DFT results

- LiCu3TiTe4 in P-43m: PBEsol V/N 24.1 Å³ per atom
- Ga1 La4 Mg3 in R-3m: PBEsol V/N 28.5 Å³ per atom
- C2 S1 V4 Zn1 in P-6m2: SevenNet-0 (machine-learned potential) V/N 11.6 Å³ per atom
- Nb4 Ta3 in I4/mmm, under biaxial strain of -2.4% in the (001) plane: HISS+SOC V/N 17.6 Å³ per atom